DFT results

When the (100) surface of LaIrSbO (P4/nmm) (8.4 Å film) is calculated with HSE06 (remark: doubtful: it includes the strain energy of another functional's geometry), the surface energy per unit area is 0.99 J/m².
When an Ir2Rh3(010) slab (P21/m, No. 11) (5.7 Å thick film) is calculated with HISS+SOC (remark: doubtful), the density of states within about 0.2 eV of the Fermi energy is 0.863 states/eV per atom.